Simulation summary

Task: estimate the r²SCAN on HSE06 geometries result for the (N(O) + Cu(Zn)) complex in B4 zinc(II) oxide (charge +3, spin 1/2, about Cs symmetry, nucleus: Cu with 2 O at 1.81 Å and 1 N at 1.88 Å, part of the defect, 1.88 Å from the atom with the most spin) (remark: not checked against measurements; may be spin-contaminated).
Answer: copper-63 quadrupolar coupling constant -72.5 MHz